DFT (PBEsol) predicts that SiP2O7 (space group P63/m) (+2% biaxial strain in the (0001) plane, other dimensions held) has a strain-induced change in total energy of 3.589 meV/atom and an average in-plane stress (tensile positive) of 2.988 GPa. PBE0@PBE predicts that LaAlInN3 (space group P3m1, trigonal) has a calculated E_g^dir of 2.419 eV. DFT (r2SCAN) predicts that a 2D sheet of MoSSe (+3% biaxial strain in its plane) has an average electron effective mass of 0.41 m_0. PET-MAD-S 1.6 (machine-learned potential) gives NbSbI (space group R3m, rhombohedral) (remark: doubtful: it includes the strain energy of another functional's geometry) a ΔH_f of -0.1 eV per atom.